Calculations on Ir5Mn (Cmmm) with DFT (r2SCAN) yield a calculated band gap of 0.00 eV. Calculations on InRu2W (Fm-3m) with DFT (r2SCAN) yield a calculated band gap of 0.00 eV. Calculations on Al2YLaO6 (P4/mmm) (superlattice with 1/1 periodicity) with hybrid DFT (HSE06) yield a calculated band gap of 4.62 eV. Calculations on GaReSi (P4/nmm) with BLYP yield a calculated band gap of 0.26 eV. Calculations on Cr4Ga (I4/m) with hybrid DFT (HSE06) yield a calculated band gap of 0.00 eV. Calculations on CoPdPt6Si2Ge2 (P1) (2 + 2 superlattice) with hybrid DFT (HSE06) yield a calculated band gap of 0.00 eV. Calculations on AuSF (C2/m) with DFT-LDA yield a calculated band gap of 0.00 eV. With DFT (PBEsol), we obtain for PbSnPt6 (R-3m) (superlattice with 2/2 periodicity) a calculated band gap of 0.00 eV.